Calculated properties

[Boltzmann transport at a constant relaxation time (r²SCAN's bands fitted to HSE06's, with spin-orbit coupling)] HfTeS (C2/m), temperature: 600, bands: hse06, doping: 20: Seebeck coefficient with 10²⁰ holes per cm³ at 600 K from the bands alone = 37 μV/K, conductivity mass with 10²⁰ holes per cm³ at 600 K = 0.38 mₑ, complexity factor with 10²⁰ holes per cm³ at 600 K = 2.7
[Boltzmann transport at a constant relaxation time (r²SCAN's bands fitted to HSE06's, with spin-orbit coupling)] hexagonal GeSb2Te4 (R-3m), temperature: 600, bands: hse06, doping: 20: Seebeck coefficient with 10²⁰ holes per cm³ at 600 K from the bands alone = 173 μV/K, conductivity mass with 10²⁰ holes per cm³ at 600 K = 0.25 mₑ, complexity factor with 10²⁰ holes per cm³ at 600 K = 5.7, peak power factor with holes at 600 K for 10 fs = 38.5 μW/(cm K²), peak power factor with holes at 600 K for 10 fs along the best axis = 40.1 μW/(cm K²), ratio of the best axis's peak power factor with holes at 600 K to the worst axis's at that doping = 1.1